PBEsol gives a Sc atom occupying a Zr lattice site (site 1 of 2) in monoclinic Zr₃Ta₄C₇ (space group C2/m) (1 out of 9) a density of states N(E) averaged over approximately EF ± 0.4 eV of 0.261 states/eV per atom.
HSE06 gives an Au atom occupying an Ag lattice site (next to 4 Ag, 5 Co and 3 Cu) in monoclinic Co₂Ag₂Cu₃ (space group Cm) (1 out of 10) a density of states N(E) averaged over approximately EF ± 0.4 eV of 0.246 states/eV per atom.
r2SCAN gives a neutral vanadium-on-Rh antisite defect (site 3 of 3) in orthorhombic V₃Rh₅ (space group Amm2) (32-site supercell) (remark: doubtful: a missing or small moment may come from starting with too little spin, or none) a density of states N(E) averaged over approximately EF ± 0.4 eV of 1.014 states/eV per atom.
WC predicts that a Cu atom occupying a Ru lattice site in tetragonal SrRuGe₃ (space group I4mm) (1 out of 5) has a density of states N(E) averaged over approximately EF ± 0.4 eV of 0.462 states/eV per atom.
PBEsol predicts that Zr substituting for Ta in ScTaFe4 (space group F-43m) (1 in 4) has a density of states N(E) averaged over approximately EF ± 0.4 eV of 0.943 states/eV per atom, a near-EF spin polarization of -7.82 %, a net spin magnetisation per cell of 23 μ_B and a largest atomic spin magnetic moment of 1.706 μ_B.
HSE12 gives TaNb2WP4 (space group Pmm2) (remark: doubtful: the average over energy may be far from the value at the Fermi level itself, and can even change the other way) a density of states N(E) averaged over approximately EF ± 0.4 eV of 0.264 states/eV per atom.
r2SCAN gives As substituting for Ge in Zr3TiVGe3 (space group P-31m) (1 in 12) a density of states N(E) averaged over approximately EF ± 0.4 eV of 0.550 states/eV per atom.
SCAN+rVV10 gives Cs2IrCl4I2 (space group I4/mmm) a density of states N(E) averaged over approximately EF ± 0.4 eV of 0.648 states/eV per atom, a near-EF spin polarization of -34.15 % and a largest atomic spin magnetic moment of 0.540 μ_B.
r2SCAN gives a Ni atom occupying a Hf lattice site in AlB2-type hafnium diboride (1 out of 8) a density of states N(E) averaged over approximately EF ± 0.4 eV of 0.188 states/eV per atom.
vdW-DF-C09 predicts that a neutral Ti vacancy in TiAl6 (space group C2/m) (56-atom cell) has a density of states N(E) averaged over approximately EF ± 0.4 eV of 0.607 states/eV per atom.
MS2 predicts that a neutral Cu vacancy defect in cubic ScNi₄Cu (space group F4̄3m) (24-site supercell) has a density of states N(E) averaged over approximately EF ± 0.4 eV of 0.839 states/eV per atom.
MS0 gives orthorhombic YCu₂Ga₂ (space group Fmmm) a density of states N(E) averaged over approximately EF ± 0.4 eV of 0.433 states/eV per atom.